InIr5Y2B2 [P4/mbm, tetragonal] was studied in r2SCAN, where its plasma energy equals 2.22 eV, its Fermi velocity vF (rms) equals 3.46 ×10⁵ m/s, its ρ0 × λ equals 37.5 ×10⁻¹⁶ Ω m², its lowest Drude plasma frequency equals 1.88 eV, its maximum plasma frequency equals 2.77 eV and its ρλ product along the best axis equals 22.6 ×10⁻¹⁶ Ω m². Within r2SCAN+rVV10, Ba4AsI2Cl [P2/m, monoclinic] is found to have a plasma energy of 2.91 eV, a Fermi velocity vF (rms) of 5.16 ×10⁵ m/s, a ρ0 × λ of 32.3 ×10⁻¹⁶ Ω m², a lowest Drude plasma frequency of 2.66 eV, a maximum plasma frequency of 3.24 eV and a ρλ product along the best axis of 27.2 ×10⁻¹⁶ Ω m².